With HSE06, we obtain for Cl on O's site in amorphous InGaZnO4 (cooled at 3 K/ps) (remark: a learned potential made the glass; not checked against measurements; a lower hop is often missed; one hop doesn't show how mobile it is; the sites that gave a value needn't be typical) a site-to-site standard deviation of the lowest single-hop migration barrier of Cl in charge state +1 of 0.83 eV.